Within r²SCAN, monoclinic WCuO3F2 [P2_1/m] (temp. 300 K) is found to have a frequency ω at which the normalized cumulative κL of 100 nm grains reaches 50% of 77 1/cm and a frequency ω at which the normalized cumulative κL of 100 nm grains reaches 90% of 390 1/cm.

Within r²SCAN, cubic ZnO2 [Pa-3] (temp. 300 K) is found to have a frequency ω at which the normalized cumulative κL of 100 nm grains reaches 50% of 111 1/cm and a frequency ω at which the normalized cumulative κL of 100 nm grains reaches 90% of 262 1/cm.

Within r²SCAN, Y3ScS6 [P21/m] (at 300 K) is found to have a frequency ω at which the normalized cumulative κL of 100 nm grains reaches 50% of 71 1/cm and a frequency ω at which the normalized cumulative κL of 100 nm grains reaches 90% of 161 1/cm.

Ba2ZnSbP [P21/m] (at 300 K) was studied in r2SCAN+rVV10, where its frequency ω at which the normalized cumulative κL of 100 nm grains reaches 50% equals 51 1/cm and its frequency ω at which the normalized cumulative κL of 100 nm grains reaches 90% equals 105 1/cm.

rhombohedral MgTe [R3m] (temp. 300 K) was studied in r2SCAN+rVV10, where its frequency ω at which the normalized cumulative κL of 100 nm grains reaches 50% equals 54 1/cm and its frequency ω at which the normalized cumulative κL of 100 nm grains reaches 90% equals 89 1/cm.

trigonal PbAs2O6 [P-31m] (temp. 300 K) was studied in r²SCAN, where its frequency ω at which the normalized cumulative κL of 100 nm grains reaches 50% equals 170 1/cm and its frequency ω at which the normalized cumulative κL of 100 nm grains reaches 90% equals 373 1/cm.

rhombohedral AlZnPS [R3m] (temp. 600 K) was studied in r²SCAN, where its frequency ω at which the normalized cumulative κL of 100 nm grains reaches 50% equals 97 1/cm and its frequency ω at which the normalized cumulative κL of 100 nm grains reaches 90% equals 214 1/cm.

orthorhombic ordered Na2AgAs0.5P0.5 [Amm2] (temp. 300 K) was studied in r²SCAN, where its frequency ω at which the normalized cumulative κL of 100 nm grains reaches 50% equals 48 1/cm and its frequency ω at which the normalized cumulative κL of 100 nm grains reaches 90% equals 130 1/cm.

Within r²SCAN, BaGaSnH [P3m1] (at 600 K) is found to have a frequency ω at which the normalized cumulative κL of 100 nm grains reaches 50% of 62 1/cm and a frequency ω at which the normalized cumulative κL of 100 nm grains reaches 90% of 97 1/cm.

orthorhombic CdTbCsTe3 [Cmcm] (temp. 300 K) was studied in r2SCAN+rVV10, where its frequency ω at which the normalized cumulative κL of 100 nm grains reaches 50% equals 33 1/cm and its frequency ω at which the normalized cumulative κL of 100 nm grains reaches 90% equals 86 1/cm.

PrBO3 [Pnma] (at 300 K) was studied in r²SCAN, where its frequency ω at which the normalized cumulative κL of 100 nm grains reaches 50% equals 80 1/cm and its frequency ω at which the normalized cumulative κL of 100 nm grains reaches 90% equals 246 1/cm.

Within r2SCAN+U, triclinic MnCo3La4O12 [P-1] (temp. 600 K) is found to have a frequency ω at which the normalized cumulative κL of 100 nm grains reaches 50% of 70 1/cm and a frequency ω at which the normalized cumulative κL of 100 nm grains reaches 90% of 411 1/cm.